* Ba3Ga2Si2 (space group C2/m), Ge substituting for Si, 1 in 10: PBEsol (remark: doubtful: it relaxed to a cell whose proportions differ from the given one's by over 8%) density of states N(E) averaged over approximately E_F ± 0.4 eV 0.506 states/eV per atom
* Fe3Ni (space group I4/mmm), Co-on-Ni substitution (CoNi), 1 in 9: PBEsol (remark: doubtful: two programs disagree under PBEsol) density of states N(E) averaged over approximately E_F ± 0.4 eV 1.354 states/eV per atom, spin polarisation near the Fermi level -7.94 %
* In5AlAs6 (space group P-1), neutral In-on-Al antisite defect (InAl), 48-atom cell: LDA density of states N(E) averaged over approximately E_F ± 0.4 eV 0.492 states/eV per atom
* Pt3TeS2Se3 (space group P3m1), neutral Se interstitial, 36-atom cell: r2SCAN density of states N(E) averaged over approximately E_F ± 0.4 eV 0.229 states/eV per atom
* AgAl4 (space group C2/m), Si-on-Al substitution (SiAl), 1 in 24: PBEsol density of states N(E) averaged over approximately E_F ± 0.4 eV 0.367 states/eV per atom
* SrMgSi4 (space group P6/mmm): HSE06 density of states N(E) averaged over approximately E_F ± 0.4 eV 0.347 states/eV per atom
* Au4CuInSn6 (space group R3): MS1 density of states N(E) averaged over approximately E_F ± 0.4 eV 0.380 states/eV per atom
* alpha-tungsten diphosphide, vanadium-on-W substitution, 1 in 12: BEEF-vdW density of states N(E) averaged over approximately E_F ± 0.4 eV 0.351 states/eV per atom
* Y2PdGa2 (space group C2/m), Zn-on-Ga substitution (ZnGa) (4-fold site), 25% Zn: HISS density of states N(E) averaged over approximately E_F ± 0.4 eV 0.510 states/eV per atom
* CuAl7 (space group Cm), Pb-on-Al substitution (PbAl) (next to 8 Al and 4 Cu), 1 in 42: HSE06 density of states N(E) averaged over approximately E_F ± 0.4 eV 0.304 states/eV per atom
* TiHfCN (space group P4mm), B-on-C substitution (BC) (site 1 of 3), 1 in 12: r2SCAN density of states N(E) averaged over approximately E_F ± 0.4 eV 0.277 states/eV per atom
* Ti9VSi6 (space group P312), neutral Ti vacancy (Vac(Ti)) (site 3 of 4), 32-atom cell: HSE06 density of states N(E) averaged over approximately E_F ± 0.4 eV 0.423 states/eV per atom
* TiNb2Cu (space group P4mm), Mo-on-Ti substitution (MoTi), 1 in 8: r2SCAN density of states N(E) averaged over approximately E_F ± 0.4 eV 0.961 states/eV per atom
* Np4SO3 (space group Pm-3m): PBEsol+U (remark: doubtful) density of states N(E) averaged over approximately E_F ± 0.4 eV 0.526 states/eV per atom, spin polarisation near the Fermi level 28.90 %
* TaZn7 (space group Fm-3m), Al-on-Zn substitution (AlZn) (next to 12 Zn), 1 in 28: PBEsol (remark: doubtful) density of states N(E) averaged over approximately E_F ± 0.4 eV 0.328 states/eV per atom
* gold dichloride (space group Cmce): HSE06+D3(BJ) density of states N(E) averaged over approximately E_F ± 0.4 eV 0.371 states/eV per atom
* CuIn2 (space group I41/acd), neutral In vacancy (11-fold site), 24-atom cell: r2SCAN density of states N(E) averaged over approximately E_F ± 0.4 eV 0.321 states/eV per atom
* YAlSi (space group I41md), neutral Y vacancy (VY), 30-atom cell: HSE06 density of states N(E) averaged over approximately E_F ± 0.4 eV 0.239 states/eV per atom
* Sn4As3S (space group Cmmm), neutral As vacancy (VAs) (site 2 of 2), 32-atom cell: PBEsol density of states N(E) averaged over approximately E_F ± 0.4 eV 0.401 states/eV per atom
* Hf2AgCu (space group P4mm), Zn-on-Ag substitution (ZnAg), 1 in 8: HSE06 density of states N(E) averaged over approximately E_F ± 0.4 eV 0.408 states/eV per atom
* TiPt2S5Se (space group P3m1), Sb substituting for Se, 1 in 4: rVV10 density of states N(E) averaged over approximately E_F ± 0.4 eV 0.233 states/eV per atom
* In3Te4 (space group R-3m): LDA density of states N(E) averaged over approximately E_F ± 0.4 eV 0.273 states/eV per atom
* AgAl5 (space group P3m1): HISS density of states N(E) averaged over approximately E_F ± 0.4 eV 0.307 states/eV per atom
* FeCo7 (space group P-6m2), Al-on-Co substitution (AlCo) (site 3 of 4), 3.57% Al: r2SCAN density of states N(E) averaged over approximately E_F ± 0.4 eV 0.763 states/eV per atom, spin polarisation near the Fermi level -65.21 %, total magnetic moment per cell 58.43 Bohr magnetons, highest spin magnetic moment among all atomic sites 2.856 Bohr magnetons
* VIr6Rh (space group P4/mmm), neutral Ir-on-vanadium antisite defect (Ir(V)), 32-atom cell: r2SCAN density of states N(E) averaged over approximately E_F ± 0.4 eV 0.915 states/eV per atom
* Sc3RhGaAl2Sn2 (space group Amm2): rev-vdW-DF2 density of states N(E) averaged over approximately E_F ± 0.4 eV 0.389 states/eV per atom
* ZrTiMoPd (space group F-43m), neutral Mo vacancy (VMo), 32-atom cell: PBEsol density of states N(E) averaged over approximately E_F ± 0.4 eV 0.703 states/eV per atom
* Ga3AlSb4 (space group I222), In-on-Ga substitution (InGa) (site 2 of 2), 1 in 9: rMS-RPBEl density of states N(E) averaged over approximately E_F ± 0.4 eV 0.389 states/eV per atom
* Ti3Nb3C2N4 (space group Pm), neutral C vacancy (VC) (next to 4 Nb and 2 Ti), 24-atom cell: BLYP density of states N(E) averaged over approximately E_F ± 0.4 eV 0.412 states/eV per atom
* IrPtGe2 (space group P21/m), neutral Pt vacancy, 32-atom cell: HSE12 density of states N(E) averaged over approximately E_F ± 0.4 eV 0.139 states/eV per atom
* CaNi2Cu4 (space group I4/mmm), Au-on-Ni substitution (AuNi), 1 in 8: WC density of states N(E) averaged over approximately E_F ± 0.4 eV 0.596 states/eV per atom
* Ru2RhCo5 (space group P3m1), Fe substituting for Ru (site 1 of 2), 25% Fe: PBEsol (remark: doubtful) density of states N(E) averaged over approximately E_F ± 0.4 eV 1.234 states/eV per atom, spin polarisation near the Fermi level -12.10 %, total magnetic moment per cell 15.45 Bohr magnetons, highest spin magnetic moment among all atomic sites 2.351 Bohr magnetons